crystal; symmetry; system; theory; workfunction [eV]
HfNbSn; I4/mmm, tetragonal; (001) slab, 15.2 Å thick film; HSE06 hybrid DFT; 3.72
LaAuInGa₂; -; (100)-oriented film, film thickness ca. 9 Å, Miller indices {100} in the underlying tetragonal lattice, Tl substitution at the outermost Ga positions; GGA-PBEsol; 4.07
In₃Se; R3̄m, rhombohedral; (112̄0) slab, 3.9 Å thick film; rev-vdW-DF2; 4.15
V3P; I-4; (110) surface, 13.1 Å film; HSE06 hybrid DFT; 3.82